crystal  symmetry  theory  remark  bulk-to-shear modulus ratio  v$_{l}$ [km/s]  v$_{t}$ [km/s]  average sound speed v$_{avg}$ [km/s]  θ$_{Debye}$ [K]  lower limit of lattice thermal conductivity [W/m-K]
SrMgCu  P-62m  r²SCAN  metallic, and in good metals electrons carry most of the heat  2.60  3.73  1.88  2.11  213  0.48